* CoY2Zn (space group P4/mmm), (110) face, thickness t = 9.6 Å: BLYP magnetic moment per atom 0.00 μB/atom
* RbCeSe2 (space group R-3m), (11-20) surface, 4.3 Å film: r²SCAN (remark: doubtful: the cell isn't fully relaxed) magnetic moment per atom 0.25 μB/atom
* CoFe6NiPt2 (space group P4mm), (110) face, thickness t = 3.8 Å: GGA-PBEsol magnetic moment per atom 2.05 μB/atom
* NbO4V (space group C2/m), (110) face, thickness t = 3.7 Å: r²SCAN+D3(BJ)-ATM magnetic moment per atom 0.33 μB/atom
* Al2Cr (space group I41/amd), (001) face, thickness t = 17.3 Å: GGA-PBEsol magnetic moment per atom 0.76 μB/atom
* HfSe3TeV (space group Pm): HSE06+D3(BJ) magnetic moment per atom 0.23 μB/atom
* Mn2Zn5 (space group C2/c), (100) face, thickness t = 11.7 Å: HSE (remark: not the ground state) magnetic moment per atom 1.14 μB/atom
* Ba2CrFO3 (space group P4/nmm): HSE magnetic moment per atom 0.43 μB/atom
* Fe5Pt3PdNi (space group P4mm): HSE magnetic moment per atom 1.82 μB/atom
* FeO2Pt, (11-20) thin film, around 8 Å in thickness, indices relative to the ordered structure's axes, outermost Fe exchanged for Cr: HSE03 magnetic moment per atom 0.39 μB/atom
* CeGe2Ir2 (space group P4/nmm), (100) face, thickness t = 8.4 Å: SOGGA magnetic moment per atom 0.00 μB/atom
* SrIrCuO5 (space group C2/c): GGA-PBEsol magnetic moment per atom 0.03 μB/atom
* Mn3Cu4Ge2, (10-10) film, about 12 Å thick (on the ordered crystal's own axes), with Pd for the outermost Cu: GGA-PBEsol magnetic moment per atom 1.07 μB/atom
* CoMnRhTi (space group F-43m), (110) face, thickness t = 4.2 Å: AM05 magnetic moment per atom 1.02 μB/atom
* CoPt2 (space group I4/mmm), (100) surface, 5.4 Å film: HSE magnetic moment per atom 0.97 μB/atom
* Hf2Se6V (space group P-31m): r²SCAN magnetic moment per atom 0.13 μB/atom
* manganese hexafluorotitanate (space group Fm-3m), (001) face, thickness t = 11.9 Å: GGA-PBEsol magnetic moment per atom 0.62 μB/atom
* Zn3Ru2OsF18 (space group P3): DFT-LDA magnetic moment per atom 0.25 μB/atom
* Co4Fe3, (001) thin film, film thickness ~10 Å, {100}-oriented with respect to the parent cubic axes, Pd in place of the outermost Co: HISS magnetic moment per atom 1.98 μB/atom
* CeCrS3 (space group Pnma): GGA-PBEsol (remark: doubtful) magnetic moment per atom 0.72 μB/atom
* GdIr2Ti2 (space group Fmmm): HSE magnetic moment per atom 1.66 μB/atom
* NTiV (space group P3m1), (11-20) face, thickness t = 5.8 Å: EV93 magnetic moment per atom 0.21 μB/atom
* NbO8V3 (space group Pm): r²SCAN magnetic moment per atom 0.33 μB/atom
* Al3BaCu6Eu2 (space group C2/m): GGA-PBEsol magnetic moment per atom 1.17 μB/atom